DFT results

Compound & Space group & Case & Method & Remark & Substitution energy E$_{sub}$ [eV] \\
\hline
Y$_2$PCl$_3$ & P4/mmm, No. 123 & germanium-for-phosphorus substitution (GeP), 1 out of 4 & DFT (LDA) & doubtful: it includes the strain energy of another functional's geometry & 1.38 \\
Ga$_3$AlO$_6$ & R3, No. 146 & silicon-for-aluminum substitution (SiAl), 1 out of 4 & DFT-PBE & - & 2.93 \\
WZ aluminium arsenide & - & tellurium-for-arsenic substitution (TeAs), 1 out of 24 & PET-MAD-S 1.6 (machine-learned potential) & - & 0.14 \\
AgO$_4$I & I-42m, No. 121 & selenium-for-iodine substitution (SeI), 1 out of 4 & PBE+D3(BJ) & - & -1.10 \\
GaAl$_3$As$_4$ & Pm, No. 6 & silicon-for-gallium substitution (SiGa), 1 out of 4 & DFT-PBE & - & 1.45 \\
Nb$_2$WVO$_8$ & P2/m, No. 10 & fluorine-for-oxygen substitution (F$_\text{O}$) (next to 2 Nb and 1 W), 1 out of 16 & RPBE & doubtful: it includes the strain energy of another functional's geometry & 0.32 \\
Zr2CN & R-3m & O substituting for N, 1 in 7 & DFT-PBEsol & - & -1.85 \\
NaCu$_2$ & Fd-3m, No. 227 & lanthanum-for-sodium substitution (LaNa), 1 out of 8 & r2SCAN+SOC & doubtful: it includes the strain energy of another functional's geometry & -0.76 \\